{"formula": "Ir", "sg": "Fm-3m", "case": "free-standing 1.09 nm thick (110) film, 8 atomic layers, with 9.5 F atoms/nm² adsorbed in an ordered layer on the top face, 300 K, current along [1-10]", "xc": "RPBE on rescaled r2SCAN geometries", "remark": "not checked against measurements; functionals differ widely on its moments; for the clean film: a lower magnetic state may have been missed", "ratio to the clean film's ballistic conductance (along the same crystal direction)": 0.802}
{"formula": "MoP (molybdenum phosphide)", "sg": "P-6m2", "case": "unsupported (0001) film with a thickness of 0.8 nm, made, thickness 5 atomic layers, two Mo-terminated surfaces, plus an ordered top-side N adlayer, areal density 5.5 at./nm², T = 300 K, I ∥ [11-20]", "xc": "PBEsol on rescaled r2SCAN geometries", "remark": "not checked against measurements; for the clean film: functionals differ widely on its moments", "ratio to the clean film's ballistic conductance (along the same crystal direction)": 0.413}
{"formula": "Mo", "sg": "Im-3m", "case": "free-standing 0.63 nm thick (100) film, 4 atomic layers, with 10.1 F atoms/nm² adsorbed in an ordered layer on the top face, 300 K, current along [001]", "xc": "RPBE on rescaled r2SCAN geometries", "remark": "not checked against measurements; for the clean film: functionals differ widely on its moments", "ratio to the clean film's ballistic conductance (along the same crystal direction)": 0.634}
{"formula": "Rh (rhodium metal)", "sg": "Fm-3m", "case": "unsupported (100) film with a thickness of 0.76 nm, made, slab of 4 atomic layers, ordered Cl adlayer (6.9 atoms/nm²) on the top surface, 300 K, transport along [001]", "xc": "PBEsol on rescaled r2SCAN geometries", "remark": "not checked against measurements; for the clean film: functionals differ widely on its moments", "ratio to the clean film's ballistic conductance (along the same crystal direction)": 0.608}